| formula | space group | system | theory | remark | result | experimental value |
|---|---|---|---|---|---|---|
| Cu3Ag | P4/nmm, tetragonal | - | r2SCAN meta-GGA | - | mean atomic volume 13 Å³ per atom | - |
| MnCo2Ga3 | P4/mmm, tetragonal | - | r2SCAN meta-GGA | - | modulus of rigidity (G) 64 GPa; modulus of elasticity 164 GPa | - |
| BaDy2NiO5 | Immm | - | r²SCAN+U | - | modulus of rigidity (G) 77 GPa; modulus of elasticity 198 GPa | - |
| CsMo6Te7 | R-3 | - | r2SCAN meta-GGA | - | formation enthalpy -0.5 eV/atom | - |
| MgOsO4 (311) | Cmmm, orthorhombic | - | r2SCAN meta-GGA | - | surface energy per unit area 1.1 J/m2 | - |
| Ca2AlCrO5 | Ima2, orthorhombic | - | HSE06 hybrid DFT | - | computed minimum vertical gap between the valence and conduction bands 4.51 eV | - |
| phosphoric acid | R3, rhombohedral | - | HSE06 hybrid DFT | - | computed minimum vertical gap between the valence and conduction bands 8.49 eV | - |
| TiBe | Pm-3m | (100) surface | r2SCAN meta-GGA | - | surface energy per unit area 2.8 J/m2 | - |
| MnNi2 | Cmmm, orthorhombic | - | r2SCAN meta-GGA | - | formation enthalpy -0.2 eV/atom | - |
| hexagonal Mg2Ni (11-20) | - | no spin | r2SCAN meta-GGA | - | surface energy per unit area 1.3 J/m2 | - |
| Mn6NiPdN2 | P4/mmm, tetragonal | - | r2SCAN meta-GGA | - | magnetization μ_0M (r2SCAN) 0.02 T | - |
| Y3IrO6 | R-3, rhombohedral | - | HSE06 hybrid DFT | - | computed minimum vertical gap between the valence and conduction bands 3.85 eV; computed band gap with SOC 3.64 eV | - |
| In2Te | P-3m1, trigonal | - | r²SCAN+rVV10 | - | formation enthalpy -0.3 eV/atom | In2Te (phase not stated): formation enthalpy = -19.1 kcal/mol (298 K) |
| Li2SO4·H2O (10-1) | P2_1, monoclinic | - | r²SCAN+rVV10 | - | surface energy per unit area 0.4 J/m2 | - |
| Mg6Se5S | C2/m, monoclinic | - | HSE06 hybrid DFT | - | computed VBM–CBM gap 2.8 eV | - |
| rock salt thulium nitride | - | - | r2SCAN meta-GGA | 4f moments left out | magnetic moment 0.0 μB/atom | - |